DFT results

Tl₄Mg₃MnF₁₂ (Im3̄m, #229)
functional: r2SCAN+U
VB1–VB2 splitting in the spin channel of the VBM: 0.00 eV
energy offset to the valence-band maximum of the other spin channel: 0.47 eV

ScNb₂Mn₉ (C2/m, #12)
functional: DFT (r2SCAN)
C11: 195 GPa
C12: 17.9 GPa
C13: 35.4 GPa
C22: 204 GPa
C23: 11.9 GPa
C33: 191 GPa

V₃SBr₄Cl₃ (Cm, #8)
functional: r2SCAN+U+rVV10 shifted to the HSE06 gap
computed excess of the optical onset over the energy gap: 0.02 eV
direct-transition absorption onset at α = 10 × 10⁴ cm⁻¹: 2.52 eV
coefficient of direct absorption for 589 nm light: 0.00 per μm
maximum theoretical PV efficiency for a 0.5-micrometer-thick absorber (direct absorption only): 14.4 %

Mg₄AgAl (I422, #97)
functional: DFT (r2SCAN)
imaginary part of the interband dielectric function at 3 eV: 5.9
imaginary part of the interband dielectric function at 5 eV: 1.3

Y₅Os₂O₁₂ (C2/m, #12)
functional: DFT (r2SCAN)
hole mass along the a-axis: 9.8 mₑ
m*h,b: 20 mₑ

CaZr₂Zn₃ (P4/mmm, #123)
functional: DFT (r2SCAN)
remark: metallic, and in good metals electrons carry most of the heat
B/G: 1.88
longitudinal acoustic velocity: 4.80 km/s
speed of sound (transverse waves): 2.68 km/s
mean sound velocity vm: 2.98 km/s
Debye characteristic temperature: 327 K
minimal lattice thermal conductivity (k_min): 0.77 W/m-K

Pd₅Cu₂Au₅ (C2/m, #12)
functional: DFT (r2SCAN)
mean atoms-in-molecules (AIM) charge on Pd: 0.01 e
mean atoms-in-molecules (AIM) charge on Cu: 0.37 e
mean atoms-in-molecules (AIM) charge on Au: -0.16 e

Mg₄Co₂In₅ (P2/m, #10)
functional: DFT (r2SCAN)
ρλ product along the least favorable axis: 30.1 ×10⁻¹⁶ Ω m²

ScRuCu4 (F-43m)
functional: DFT (r2SCAN)
shortest Cu–Cu distance: 2.40 angstrom
Ru–Cu nearest-neighbor distance: 2.82 angstrom
Sc–Cu nearest-neighbor distance: 2.82 angstrom

Fe₃Zn (Pm3̄m, #221)
functional: DFT (r2SCAN)
volume per atom: 12.1 Å³/atom

Sm₃Co₁₁B₄ (P6/mmm, #191)
functional: DFT (r2SCAN)
mean atoms-in-molecules (AIM) charge on Sm: 1.45 e
mean atoms-in-molecules (AIM) charge on Co: -0.21 e
mean atoms-in-molecules (AIM) charge on B: -0.51 e

Yb₂Co(SO₄)₂(TeO₃)₂ (P1̄, #2)
functional: r2SCAN+U
volume per atom: 14.2 Å³/atom

chromium aluminium carbide (R3m, #160)
functional: DFT (r2SCAN)
imaginary part of the interband dielectric function at 3 eV: 16
imaginary part of the interband dielectric function at 5 eV: 14

Na₃Tl₃CrO₈ (R3̄m, #166)
functional: DFT (r2SCAN)
ΔE_hull: 137 meV atom⁻¹
crystal binding energy relative to isolated atoms: 3.73 eV atom⁻¹
crystal density: 7.05 g/cc
formation energy with SOC: -1.332 eV atom⁻¹

MnC₄H₄O₄·4H₂O (P1̄, #2)
functional: r2SCAN+U+rVV10
net magnetization: 0.29 T

Ca₃Cu₂O₄F₂ (I4/mmm, #139)
functional: hybrid DFT (HSE06)
computed min. direct gap: 3.73 eV

La₈CoAu₂ (C2/m, #12)
functional: DFT (r2SCAN)
Fermi-level DOS including spin-orbit effects: 0.98 per eV per atom

SrCuSn₃ (Cmcm, #63), Sn-119 Mossbauer data
functional: DFT (r2SCAN)
average Mössbauer isomer shift (IS) referenced to CaSnO₃ or SnO₂: 2.05 mm/s

Al₂SiSe (I4̄2d, #122)
functional: DFT (r2SCAN)
mean atoms-in-molecules (AIM) charge on Al: 1.96 e
mean atoms-in-molecules (AIM) charge on Si: -2.33 e
mean atoms-in-molecules (AIM) charge on Se: -1.59 e

Y₂Ni₁₂As₇ (P6̄, #174)
functional: DFT (r2SCAN)
Y 4d partial density of states at the Fermi level per eV per Y atom: 0.49
Ni 3d partial density of states at the Fermi level per eV per Ni atom: 0.59
As 4s partial density of states at the Fermi level per eV per As atom: 0.024
As 4p partial density of states at the Fermi level per eV per As atom: 0.29

Li2AmBr6 (P-31m)
functional: r2SCAN+rVV10
abs(m_spin) on Am (SOC): 5.15 Bohr magnetons

BaCu3F9 (Amm2)
functional: DFT (r2SCAN)
m*h,b: 1.0 mₑ
hole mass along the a-axis: 7.8 mₑ
c-axis hole mass mh,c: 8.3 mₑ

Ta₂CoAs (Amm2, #38)
functional: DFT (r2SCAN)
density of electronic states at εF: 0.52 per eV per atom

CuOs₂F₁₂ (P1̄, #2)
functional: hybrid DFT (HSE06)
computed min. direct gap: 3.41 eV